DFT-HSE06 predicts that Be_{Ga}-P_{N} in wurtzite gallium nitride (remark: Be_Ga–P_N(+5) can rearrange into a lower defect; Be_Ga–P_N(+5) has rearranged away from the named sites; Be_Ga–P_N(+5) may not be converged; Be_Ga–P_N can rearrange into a lower defect) has an association energy (EF at the VBM, energy released on pairing) of 3.32 eV.